Calculated properties

formula, space group, case, method, result
monoclinic OsBrCl3, P21/c, -, r²SCAN+rVV10, volume 25 Å³ per atom
tetragonal FePd15Sn4, P4/mmm, -, r²SCAN, mean Bader basin volume (Fe) 11.0 Å³; mean Bader basin volume (Pd) 16.1 Å³; mean Bader basin volume (Sn) 15.5 Å³
LaNiZn, C2/m, -, r²SCAN, interband ε2 (3 eV) 14; interband ε2 (5 eV) 5.5
monoclinic Rb2Tl2Se3, C2/m, -, r²SCAN+rVV10, electron density of states mass 1.1 m_e; effective density of conduction states at 300 K 3.1e+19 per cm³; distance to the next conduction band 1.76 eV; hole mass 1.1 m_e; hole density of states mass 3.7 m_e; effective density of valence states at 300 K 1.8e+20 per cm³
monoclinic Li2AlB5O10, P21/c, -, HSE, computed band gap 7.5 eV
monoclinic AcH2F6, C2/m, -, r²SCAN, hole mass (along b) 1.4 m_e; hole mass (at 5° from c) 5.8 m_e; hole mass (at 5° from the normal to the bc plane) 12 m_e
tetragonal Ce2Ni3BeSi4, P-4m2, -, r²SCAN, permittivity at 633 nm (ε1) 0.05; permittivity at 633 nm (ε2) 16
tetragonal Y5Rh2Au, I4/mcm, -, r²SCAN, formation energy -0.7 eV per atom
monoclinic BaAg2NiF6, P21/c, -, r²SCAN+U, effective density of valence states at 300 K 2.7e+20 per cm³; distance to the next valence band of its spin 0.00 eV; distance to the valence top of the other spin 0.03 eV
hexagonal Sc3Co2RuSn3, P-62m, 99Ru Mössbauer spectrum, r²SCAN, isomer shift against Ru metal (Ru) -0.53 mm/s; quadrupole coupling (Ru) 1.35 mm/s; field gradient Vzz (Ru) 17.4 ×10²¹ V/m²; field gradient's asymmetry (Ru) 0.03
Ba2NiCuZn6, Fm-3m, -, r²SCAN, interband ε2 (3 eV) 11; interband ε2 (5 eV) 5.7
trigonal Ba6N3H2Cl, P-3m1, -, r²SCAN+rVV10, field gradient Vzz (H) 0.033 ×10²¹ V/m²; field gradient's asymmetry (H) 0.00; quadrupole coupling size (H) 0.0023 MHz; highest NQR line (H) 0.0017 MHz; field gradient Vzz (Cl) 1.46 ×10²¹ V/m²; field gradient's asymmetry (Cl) 0.00
monoclinic Rb2VSeS2, C2/m, -, r²SCAN+rVV10, mean Bader charge (Rb) 0.82 e; mean Bader charge (V) 1.46 e; mean Bader charge (Se) -1.01 e; mean Bader charge (S) -1.05 e
BaRh2In, R-3m, -, r²SCAN, bulk modulus 67 GPa
monoclinic KDyP4O12, C2/c, -, r²SCAN, electron effective mass 0.52 electron masses
trigonal K2AgRhBr6, P-3m1, -, r²SCAN+rVV10, hole mass (in the ab plane) 3.7 m_e; hole mass (along c) 1.8 m_e
YCo2Ga2, P4/nmm, -, r²SCAN, "electrons per atom (filled shells, Y 4d) 2.0; band centre from the Fermi level (filled shells, Y 4d) -2.61 eV; electrons per atom (filled shells, Co 3d) 8.0; band centre from the Fermi level (filled shells, Co 3d) -1.55 eV; electrons per atom (filled shells, Ga 4s) 1.2; band centre from the Fermi level (filled shells, Ga 4s) -6.84 eV"
cubic Ca3Fe4P4, I-43m, -, r²SCAN shifted to the HSE06 gap, refractive index at long wavelengths 4.41; electronic permittivity 19.5; refractive index at 589 nm 3.29; onset of direct absorption at 1 per μm 1.15 eV; computed onset above band gap 0.10 eV; onset of direct absorption at 10 per μm 1.19 eV
tetragonal Sr2Rh3CuBi4, P-4m2, -, r²SCAN+rVV10, nearest neighbours (Rh–Bi) 2.66 Å; nearest neighbours (Cu–Bi) 2.72 Å; nearest neighbours (Sr–Rh) 3.50 Å
orthorhombic Sr5LaMg6, Immm, -, r²SCAN, states at the Fermi level 0.90 per eV per atom
Sr2ZnCoO2Se2, P3m1, -, r²SCAN, bulk over shear modulus 2.03; longitudinal sound speed 4.58 km/s; transverse sound speed 2.50 km/s; mean sound speed 2.78 km/s; Debye temperature 304 K; minimum lattice thermal conductivity 0.71 W/(m K)
C15H30O4, P1, -, r²SCAN+rVV10, hole mass (at 2° from c) 5.1 m_e; hole mass (at 2° from b) 6.1 m_e
cubic CaAgZn4, F-43m, -, r²SCAN, mean Bader basin volume (Ca) 13.0 Å³; mean Bader basin volume (Ag) 21.9 Å³; mean Bader basin volume (Zn) 16.8 Å³
hexagonal YNb4S8, P63/mmc, -, r²SCAN, field gradient Vzz (Y) -9.22 ×10²¹ V/m²; field gradient's asymmetry (Y) 0.00
monoclinic NiSb2F8, C2/c, -, r²SCAN+U, elastic constant (C46) -0.6 GPa
MgAg2Zn9, R-3m, -, r²SCAN, "electrons per atom (filled shells, Ag 4d) 9.9; band centre from the Fermi level (filled shells, Ag 4d) -5.12 eV; electrons per atom (filled shells, Zn 3d) 10; band centre from the Fermi level (filled shells, Zn 3d) -8.09 eV"
orthorhombic ZrTi2Ir2In3, Amm2, -, r²SCAN, "electrons per atom (filled shells, Zr 4d) 3.1; band centre from the Fermi level (filled shells, Zr 4d) -2.87 eV; electrons per atom (filled shells, Ti 3d) 2.8; band centre from the Fermi level (filled shells, Ti 3d) -2.31 eV; electrons per atom (filled shells, Ir 5d) 7.9; band centre from the Fermi level (filled shells, Ir 5d) -3.42 eV"
triclinic PbRuF6, P-1, -, r²SCAN, nearest neighbours (Ru–F) 1.90 Å; nearest neighbours (Pb–F) 2.47 Å
trigonal Nb5S8, P312, -, r²SCAN+rVV10, nearest neighbours (Nb–S) 2.46 Å
orthorhombic Be(OH)2, P212121, -, r²SCAN, gap slope with pressure 84.5 meV/GPa; computed gap slope with log volume -4.73 eV; computed least direct gap slope with log volume -4.73 eV; hydrostatic bulk modulus 56.0 GPa
Mg6ZnCoO8, P4/mmm, -, r²SCAN+U shifted to the HSE06 gap, onset of direct absorption at 1 per μm 5.34 eV; computed onset above band gap 1.05 eV; onset of direct absorption at 10 per μm 5.86 eV; direct absorption at 589 nm 0.00 per μm; efficiency of an ideal solar cell 0.5 μm thick by direct absorption 0.0 %
hexagonal CaZnGe, P63/mmc, -, r²SCAN, formation energy -0.6 eV per atom